Q: What does r²SCAN give for tetragonal La$_4$GeP [P4/mmm, No. 123]?
A: The ρ(300 K) is 33.5 uOhm cm.

Q: What does GGA-PBEsol give for orthorhombic Zr$_2$N [Pnnm, No. 58]?
A: The ρ(300 K) is 23.1 uOhm cm.

Task: estimate the GGA-PBEsol result for orthorhombic Ca$_2$ScN$_3$ [Immm, No. 71] (remark: doubtful: a missing or small moment may come from starting with too little spin, or none).
Answer: ρ(300 K) 29.4 uOhm cm

Q: What does r²SCAN give for monoclinic YCuAg [C2/m, No. 12]?
A: The ρ(300 K) is 17.9 uOhm cm.